[ωB97X-D3(BJ)] gas-phase reaction Al(CH3)3 + B(OH)(OSiH3)2 → Al(OB(OSiH3)2)(CH3)2 + CH4, second reactant: a molecular model of boron's hydroxyl; surface modeled: silica (remark: the new group bends back onto the metal, which a surface may not allow): Al–O Mayer bond order in the first product (new bond) = 0.82